{"compound": "TiPt2S5Se", "space_group": "P3m1", "method": "LAK", "calculated Eg^dir [eV]": 0.597}
{"compound": "rutile SnO2", "system": "(100) biaxial strain, ε∥ = +2%, ε⊥ = 0", "method": "r²SCAN", "calculated Eg^dir [eV]": 1.256, "lab value": "SnO2 (P42/mnm): band gap = 3.5 eV (n-type electrode)"}
{"compound": "C4O6", "space_group": "P21/c", "system": "at 2 GPa", "method": "HISS", "calculated Eg^dir [eV]": 6.029}
{"compound": "Lu2C3N6", "space_group": "C2/m", "method": "optB88-vdW", "calculated Eg^dir [eV]": 2.660}
{"compound": "Cd2PbS2Te", "space_group": "Imm2", "system": "using the Cd2HgS2Te cell parameters", "method": "PBEsol", "calculated Eg^dir [eV]": 1.308}
{"compound": "Ca4AsTe2Cl", "space_group": "I4/mmm", "system": "using the Ca4SbTe2Cl cell parameters", "method": "AK13", "calculated Eg^dir [eV]": 2.678}
{"compound": "Ga2TeS", "space_group": "R3m", "system": "under 4 GPa pressure", "method": "LDA", "calculated Eg^dir [eV]": 0.336}
{"compound": "SrCO3", "space_group": "Imm2", "system": "on the lattice of BaCO3", "method": "DSH", "calculated Eg^dir [eV]": 8.528}
{"compound": "AuBiW2O8", "space_group": "I-4", "method": "HSE06", "calculated Eg^dir [eV]": 3.267}
{"compound": "LuO2", "space_group": "C2/m", "method": "MS2", "calculated Eg^dir [eV]": 4.323}
{"compound": "Sr2CaPbTe4", "space_group": "P2/m", "method": "HSE06", "calculated Eg^dir [eV]": 2.806, "direction-averaged hole mass mh (harmonic mean) [m₀]": 0.916, "polycrystalline shear modulus in the Voigt-Reuss-Hill approximation [GPa]": 22.64, "Hill-averaged Young's modulus [GPa]": 56.50, "VRH Poisson's ratio": 0.248, "polycrystalline P-wave velocity [km/s]": 3.526}
{"compound": "AgCuTlInS4", "space_group": "I-4", "method": "B3LYP", "calculated Eg^dir [eV]": 0.774}